Computed values

At the r2SCAN with hybrid band edges level, a-Al0.6Be0.4O1.3 on GaN (remark: a learned potential made the glass; this method failed a lab check: barrier for electrons) shows a conduction band offset (Al0.6Be0.4O1.3 relative to GaN) of 2.689 eV.
At the r2SCAN with HSE06 band edges level, a crystalline Mo3Pt/a-ZrO2 stack, with 4.5 O/nm² at the interface (remark: a learned potential made the glass; doubtful) shows a p-type SBH of 3.328 eV.
According to r2SCAN+rVV10, Cu(111) [Fm-3m] grown on Pr2O2S(0001) [P-3m1] has a shortest interatomic distance across the interface of 2.11 Å and an interface dipole (ID) of 1.63 eV.
According to r2SCAN+rVV10, Pca21 HfO2(100) on Pnma NiSi(001) (remark: this method missed its lab check) has an out-of-plane static dielectric constant of the film of 18.5.
According to r2SCAN+rVV10, Y2SiO5(11-1) [C2/c] grown on Pt(111) [Fm-3m], which rearranged (remark: an idealized interface; this method failed its lab check) has a frozen-ion inverse interfacial capacitance of 1.0 m²/F and an excess equivalent oxide thickness Δteq at fixed ionic positions of 0.3 Å.
At the r2SCAN+rVV10 with HSE06 band edges level, monolayer MoSSe (Se side down) on VSe2 (remark: this method failed a lab check: a barrier's change between two contacts, against spectra) shows an n-type SBH of 1.427 eV and a p-type SBH of 0.52 eV.
At the DFT (r2SCAN) level, a Nb3La/a-Al2O3 stack (remark: a learned potential made the glass) shows a work function of the metal surface exposed by separating the interface of 2.683 eV and a work of separation W_sep without relaxation of 2.403 J/m².
At the r2SCAN+rVV10 level, YF3(111) [Pnma] grown on Nb(110) [Im-3m] (remark: an idealized interface; this method failed its lab check) shows a frozen-ion inverse interfacial capacitance of -0.7 m²/F and an excess equivalent oxide thickness Δteq at fixed ionic positions of -0.2 Å.
According to DFT (r2SCAN), V2C/ZnS(001) has an interface energy E_int of 1.13 J/m².
According to r2SCAN+rVV10, MgAl2O4(100) [Fd-3m] grown on Cu(100) [Fm-3m] (remark: this method missed its lab check) has an out-of-plane static dielectric constant of the film of 7.97.
At the DFT (r2SCAN) level, Y/AlN(000-1) shows an interface energy E_int of -0.02 J/m².
According to r2SCAN+rVV10 with HSE06 band edges, the ZrSe2/PdSe2 vdW heterojunction has a conduction band offset (ZrSe2 relative to PdSe2) of -1.142 eV.
According to r2SCAN+rVV10 with HSE06 band edges, CuGaS2(101) [I-42d] on MgCl2(0001) [P-3m1] has a valence band offset (CuGaS2 relative to MgCl2) of 3.11 eV and a conduction band offset (CuGaS2 relative to MgCl2) of -1.71 eV.
According to r2SCAN with HSE06 band edges, Sc/AlGaN2(0001) (remark: this method failed its lab check) has an n-type SBH of 1.65 eV and a p-type SBH of 2.54 eV.
At the a dielectric-dependent hybrid + spin-orbit coupling level, the La0.5Y0.5Sc0.75In0.25O3–BaSnO3 heterointerface (substrate: La0.5Y0.5Sc0.75In0.25O3(001)) shows a valence band offset (La0.5Y0.5Sc0.75In0.25O3 relative to BaSnO3) of 0.704 eV, a theoretical Eg(La0.5Y0.5Sc0.75In0.25O3) of 6.516 eV and a theoretical Eg(BaSnO3) of 3.644 eV.
At the r2SCAN+rVV10 level, ZrRh3(100) [Pm-3m] grown on Al2O3(100) [C2/m] shows a shortest interatomic distance across the interface of 2.25 Å and an interface dipole (ID) of 1.48 eV.
At the r2SCAN+rVV10 level, Pb(111) on top of Al-terminated aluminium diboride-type AlB2(10−14) shows a work of separation W_sep of 1.13 J/m², a Wad (capped at 2γ_metal) of 0.93 J/m², an equilibrium wetting angle θeq of 0 deg and an equilibrium interfacial distance d0 of 2.04 Å.
At the DFT (r2SCAN) level, a crystalline Ti3ZrN4/a-ZrO2 stack (remark: a learned potential made the glass; this method failed its lab check) shows a gate electrode EWF of 3.815 eV.
According to r2SCAN+rVV10 with HSE06 band edges, a film of NiSi2(111) [Fm-3m] on SiO2(101) [P4_12_12] (remark: this method failed a lab check: a barrier's change between two metals on one substrate) has an n-type SBH of 3.28 eV and a p-type SBH of 4.27 eV.
According to DFT (r2SCAN), La2Ni3/AlN(0001) has an interface energy E_int of 1.21 J/m².
At the r2SCAN+rVV10 level, Ta2Se3(10-1) [P2_1/m] grown on RbO(001) [Immm] shows a shortest interatomic distance across the interface of 3.35 Å and an interface dipole (ID) of 3.30 eV.
At the DFT (r2SCAN) level, a crystalline V3Pt/a-ZrO2 stack, with 7 O/nm² at the interface (remark: a learned potential made the glass; this method failed its lab check) shows a gate electrode EWF of 4.302 eV.
At the r2SCAN+rVV10 with HSE06 band edges level, a film of Bi4Se3(0001) [R-3m] on AlGaN2(100) [Pmc2_1] [wurtzite (11-20)] (remark: this method failed a lab check: a barrier's change between two metals on one substrate) shows an n-type SBH of 2.27 eV and a p-type SBH of 2.12 eV.
At the r2SCAN+rVV10 level, Hf3AlN(010) [Cmcm] grown on Li2Te(110) [Fm-3m] (remark: this method failed a lab check: work of separation) shows a work of separation W_sep of 1.62 J/m².